Computed values

rev-vdW-DF2//r2SCAN+rVV10 predicts that tetraisopropoxohafnium adsorbed on a full inhibitor layer of aniline (bound by aniline → C6H6N* + ½ H2; 5.4 per nm²), less one molecule per cell, on clean Cu(111) surface (1.48 nm² cell) (remark: not checked against measurements) has a molecular E_ads, negative for exothermic adsorption of -0.79 eV.
PBEsol on HSE06 geometries gives a missing oxygen atom adjacent to interstitial hydrogen in hexagonal La2O3 [No. 164] (charge -2, spin 3/2, on the O site with 4 La at a mean 2.39 Å, about C3v symmetry, nucleus: La with 6 O at 2.41 to 2.78 Å, with the most spin) (remark: hardly checked against measurements for such a metal; the ground state is unsure; the orbital term is left out, and may be large; the isotropic part lacks core polarization) a ¹³⁹La isotropic hyperfine coupling constant of 178 MHz and an axial component T of the ¹³⁹La A-tensor (A∥ = a_iso + 2T) of 4.77 MHz.